According to r2SCAN meta-GGA, the (401) surface of Li3Ag2AuGa6O12 (space group C2/m) (remark: may be polar) has a surface energy of 1.1 J/m2. At the r2SCAN meta-GGA level, a (104) slab of YNi₂Si₂ (space group I4/mmm) (non-spin-polarized) shows a surface energy of 1.7 J/m2. At the r2SCAN meta-GGA level, the (100) surface of SrCu4Al (space group Cmmm) shows a surface energy of 1.1 J/m2. At the r2SCAN meta-GGA level, a (301) slab of SrPd₃Ti₄O₁₂ (space group Im-3) (remark: may be polar) shows a surface energy of 1.2 J/m2. According to r2SCAN meta-GGA, a (110) slab of Zr₂Ir₆B (space group Fm-3m) has a surface energy of 2.9 J/m2. According to r²SCAN+rVV10, a (321) slab of Hf₄ReOs₃ (space group Im-3m) has a surface energy of 3.4 J/m2. According to r2SCAN meta-GGA, a (101) slab of PrNi₂Sb₂ (space group P4/nmm) (non-spin-polarized) has a surface energy of 1.0 J/m2. At the r2SCAN meta-GGA level, a (210) slab of FeSi-type OsSi (space group P2₁3) shows a surface energy of 2.5 J/m2.